Computed values

TiSc<sub>2</sub>SiO<sub>7</sub> in Cm, no. 8, neutral native O interstitial (O<sub>i</sub>), 33-atom simulation cell, with respect to the elemental phases | SevenNet-0 (machine-learned potential) | ΔE<sub>f</sub> 1.08 eV
VFe<sub>2</sub>N<sub>3</sub> in P3m1, no. 156, (11-20) slab, t<sub>film</sub> = 4.5 Å | DFT-PBE (remark: doubtful: it includes the strain energy of another functional's geometry) | surface formation energy 1.52 J m-2
CdCaF<sub>4</sub> in Pmmn, no. 59, (100) slab, t<sub>film</sub> = 7.8 Å | PBEsol+D3 | surface formation energy 0.86 J m-2
NbTaCP in P-6m2, no. 187, (11-20) slab, t<sub>film</sub> = 6.1 Å | DFT-PBE | work function Φ 4.41 eV
ordered Cd<sub>0.5</sub>Hg<sub>0.25</sub>Zn<sub>0.25</sub>Te in P3m1, no. 156, As replacing Te (As<sub>Te</sub>) (next to 3 Hg and 1 Zn), 1 out of 16 | DFT-r2SCAN | lattice parameter a 4.517 Å | c 14.98 Å | ⟨d<sub>NN</sub>⟩ (dopant site, 4-fold coordination) 2.539 Å | relative change in volume per atom -1.662 %
Nb2Mo3 in C2/m, (110) surface, 12.7 Å film | DFT-PBEsol | work function Φ 4.08 eV
Cs4Sb3As2P in Cm | DFT (LDA) | hole eff. mass (directional harmonic avg.) 0.453 m_e
ordered Sr<sub>0.25</sub>Ca<sub>0.75</sub>O in R-3m, no. 166 | rigid-ion Morse (force field) | bulk modulus 107 GPa